Simulation summary

formula & space group & case & functional & result & experimental value \\
\hline
In4Bi3Sb & I-42m & - & r2SCAN+rVV10 & D_calc 6.77 g/cm³; energy above the convex hull of competing phases 2 meV per atom; E_coh 2.71 eV/atom; DOS(EF) 0.01 per eV per atom & - \\
URuIr₂ intermetallic & P4/mmm & - & r2SCAN & D_calc 18.73 g/cm³; energy above the convex hull of competing phases -24 meV per atom; E_coh 7.13 eV/atom; DOS(EF) 0.55 per eV per atom & - \\
Cu₂NiGeAs₃ & P-1 & treated as non-magnetic & r2SCAN+rVV10 & D_calc 7.15 g/cm³; E_coh 3.83 eV/atom; DOS(EF) 0.376 per eV per atom & - \\
Mn₃Al intermetallic & P6₃/mmc & - & r2SCAN & D_calc 5.49 g/cm³; energy above the convex hull of competing phases 18 meV per atom; E_coh 3.49 eV/atom; DOS(EF) 0.51 per eV per atom & - \\
TiCrSi2 & P4/mmm & - & r2SCAN & D_calc 4.88 g/cm³; energy above the convex hull of competing phases 264 meV per atom; E_coh 4.66 eV/atom; DOS(EF) 0.39 per eV per atom & - \\
Ta₂OsSi (tantalum osmium silicide) & I-4 & treated as non-magnetic & r2SCAN & D_calc 15.37 g/cm³; E_coh 7.68 eV/atom; DOS(EF) 0.407 per eV per atom & - \\
LaBiZnO₄ (lanthanum bismuth zinc oxide) & P2₁/m & - & r2SCAN+rVV10 & D_calc 7.27 g/cm³; energy above the convex hull of competing phases 149 meV per atom; E_coh 5.01 eV/atom & - \\
Ta₆NbBi intermetallic & Pm-3 & - & r2SCAN & D_calc 15.28 g/cm³; E_coh 6.98 eV/atom; DOS(EF) 0.496 per eV per atom & - \\
Sc₃MgPtP₅ (scandium magnesium platinum phosphide) & Cmcm & - & r2SCAN+rVV10 & D_calc 4.60 g/cm³; energy above the convex hull of competing phases 93 meV per atom; E_coh 5.09 eV/atom; DOS(EF) 0.15 per eV per atom & - \\
Hf₂GeO₂ & P-1 & - & r2SCAN & D_calc 9.60 g/cm³; energy above the convex hull of competing phases 50 meV per atom; E_coh 6.96 eV/atom; DOS(EF) 0.07 per eV per atom & - \\
Bi2UO6 & Pca21 & - & r2SCAN & D_calc 9.05 g/cm³; energy above the convex hull of competing phases -43 meV per atom; E_coh 5.24 eV/atom & - \\
AlSiTe₃ & P-31m & - & SCAN & D_calc 4.83 g/cm³ & - \\
MgVMo₃N₆ (magnesium vanadium molybdenum nitride) & P6₃22 & - & r2SCAN & D_calc 6.72 g/cm³; energy above the convex hull of competing phases 1 meV per atom; E_coh 5.60 eV/atom; DOS(EF) 0.08 per eV per atom & - \\
Ta12Os8C11 & P-3 & - & r2SCAN & D_calc 16.86 g/cm³; energy above the convex hull of competing phases 28 meV per atom; E_coh 8.37 eV/atom; DOS(EF) 0.35 per eV per atom & - \\
YAuRu₂O₆ (yttrium gold ruthenium oxide) & P-1 & - & r2SCAN & D_calc 7.48 g/cm³; energy above the convex hull of competing phases 137 meV per atom; E_coh 5.32 eV/atom; DOS(EF) 0.21 per eV per atom & - \\
Mo2MnB4 & Immm & - & r2SCAN & D_calc 7.31 g/cm³; energy above the convex hull of competing phases 98 meV per atom; E_coh 5.99 eV/atom; DOS(EF) 0.36 per eV per atom & - \\
Fe₂S₃ (iron sulfide) & Cc & - & r2SCAN & D_calc 3.21 g/cm³; E_coh 4.10 eV/atom & Fe2S3 (phase not stated): density = 4.3 g/cm³ (293 K) \\
HfZr₄C₄ (hafnium zirconium carbide) & P-1 & - & r2SCAN & D_calc 7.55 g/cm³; energy above the convex hull of competing phases -2 meV per atom; E_coh 7.59 eV/atom; DOS(EF) 0.25 per eV per atom & - \\
AlVSeS3 & C2/m & - & r2SCAN+rVV10 & D_calc 3.25 g/cm³; energy above the convex hull of competing phases 103 meV per atom; E_coh 4.38 eV/atom; DOS(EF) 0.37 per eV per atom & - \\
Li14MgF16 & I4/mmm & - & r2SCAN & D_calc 2.71 g/cm³; energy above the convex hull of competing phases 19 meV per atom; E_coh 4.44 eV/atom & - \\
BiSc₃Te₆ (bismuth scandium telluride) & Pmc2₁ & - & r2SCAN+rVV10 & D_calc 5.81 g/cm³; energy above the convex hull of competing phases 9 meV per atom; E_coh 4.16 eV/atom & - \\
CaHfO (calcium hafnium oxide) & P4/nmm & - & r2SCAN & D_calc 7.60 g/cm³; energy above the convex hull of competing phases 190 meV per atom; E_coh 5.72 eV/atom; DOS(EF) 0.44 per eV per atom & - \\
YCoC2 & Amm2 & - & r2SCAN & D_calc 5.98 g/cm³; energy above the convex hull of competing phases -58 meV per atom; E_coh 6.39 eV/atom; DOS(EF) 0.35 per eV per atom & - \\
BiAl₂Se₅ (bismuth aluminum selenide) & P2₁/c & - & r2SCAN+rVV10 & D_calc 4.84 g/cm³; energy above the convex hull of competing phases 17 meV per atom; E_coh 3.69 eV/atom & - \\